Computed values

Formula; Space group; Theory; Remark; Theoretical band gap [eV]
InGaPSb; Pmm2; PBE0; doubtful: the run may have ended in a false, metastable or unconverged electronic or spin state; 0.29